DFT results

- HfC (space group Fm-3m), interstitial Co: r²SCAN q$_{Bader}$(Co) 0.21 e, local magnetic moment on Co 1.42 Bohr magnetons, defect relaxation volume 16.5 Å³, shortest cobalt-carbon distance 2.00 angstrom, shortest cobalt-hafnium distance 2.30 angstrom
- HfZrO4 (space group Pc), C on O's site next to Sc on Hf's site, polar orthorhombic phase, Hf and Zr in alternate (001) planes, charge +2, at a 3-fold site of O, C1 symmetry, local vibrational mode: the 2nd highest of 2, mainly a stretch of O-C: HSE06 at r2SCAN's lattice (remark: its lab check passed, but had no case like this) harmonic wavenumber 972 cm⁻¹
- 4H-SiC(1$\bar{1}$00) with an overlayer of SiO$_2$, C vacancy (charge -2; 5.6 Å into the 4H-SiC from the interface; nearest its centre are Si at 1.2 Å, Si at 1.8 Å and Si at 1.8 Å) in a stack: PBEsol on HSE06 geometries (remark: atoms' shifts narrowly missed their lab check; one small model of the interface) change in C 1s binding energy on introducing the defect (initial-state model, single atom, higher in value of 2 kinds of site 3.0 Å from the defect centre) -0.48 eV, initial-state ΔBE(C 1s) due to the defect (single atom, lower ΔBE of 2 site types 3.1 Å from defect center) -0.98 eV, defect-induced initial-state C 1s binding-energy shift averaged over 2 atoms 3.1 Å from the defect center (higher-valued of 2 site types at that distance) -0.72 eV, initial-state ΔBE(C 1s) due to the defect (single atom, lower ΔBE of 2 site types 3.2 Å from defect center) -1.09 eV, defect-induced initial-state C 1s binding-energy shift averaged over 3 atoms 3.2 Å from the defect center (higher-valued of 2 site types at that distance) -1.00 eV, Si 2p ΔBE due to the defect (initial state, single atom, r = 3.5 Å from the defect centre) -0.62 eV
- Ru (space group P6$_3$/mmc, no. 194), (0001) cleavage with Co replacing Ru atoms at the fracture plane, 15.79 Co atoms/nm² (1 per primitive in-plane cell), charge-neutral supercell, cleaved between atomic layers 2.13 Å apart: PBEsol on rescaled r2SCAN geometries (remark: not checked against measurements) ideal work of separation to form two relaxed surfaces 5.48 J/m^2
- vanadium at the Σ11 (332)[1$\bar{1}$0] symmetric tilt boundary of body-centered cubic Mo, lowest-energy site, one solute atom per 0.93 nm²: r²SCAN closest V-Mo separation at the solute atom 2.51 angstrom, net atomic charge of the V solute (Bader) 0.74 e, Voronoi cell volume of the V solute 15.0 Å³
- 4H-SiC (space group P63mc), Be on C's site, 4H polytype, charge +1, spin 3/2, on the quasi-cubic site of C, about C3v symmetry, nucleus: C with 4 Si at 1.87 to 1.89 Å, 3.17 Å from the atom with the most spin, mean of 3 alike: DD-PBE0 on HSE06 geometries (remark: this charge is never the stable one) A$_{iso}$(¹³C) 4.71 MHz, b(¹³C) (where A∥ = a + 2b) 1.94 MHz, spin-up minus spin-down electron count in the atom's Voronoi cell 0.055 electrons
- wurtzite AlN (space group P63mc), Zr on Al's site, charge 0, spin 1/2, about Cs symmetry, nucleus: Al with 4 N at 1.85 to 1.90 Å, 3.2 Å from the atom with the most spin, mean of 2 alike: HSE spin-up minus spin-down electron count in the atom's Voronoi cell 0.007 electrons, spin-up minus spin-down s occupation in the atom's PAW sphere 0.002 electrons, integrated p spin density inside the atomic PAW sphere 0.003 electrons
- polar orthorhombic HfO$_2$ (space group Pca2$_1$, no. 29), Si$_{\mathrm{Hf}}$-C$_{\mathrm{O}}$ associate, charge -1, spin 1/2, on the O site with 4 Hf at a mean 2.18 Å, about C1 symmetry, nucleus: Hf with 6 O at 2.04 to 2.25 Å and 1 C at 2.32 Å, 2.32 Å from the atom with the most spin: PBEsol on HSE06 geometries (remark: this charge is never the stable one; the electron may be partly the host's own) spin-up minus spin-down electron count in the atom's Voronoi cell 0.049 electrons